BaSr3Bi2O (space group Immm)
functional: PBEsol+D3
bulk modulus: 41 GPa

IrTa (space group P4/mmm, tetragonal)
functional: HSEsol
bulk modulus: 319 GPa

Y4SnGe3 (space group Cm)
functional: MACE-MPA-0 (machine-learned potential)
bulk modulus: 74 GPa

SnCa3Se4 (space group Pm-3m, cubic)
functional: DFT-PBEsol
bulk modulus: 52 GPa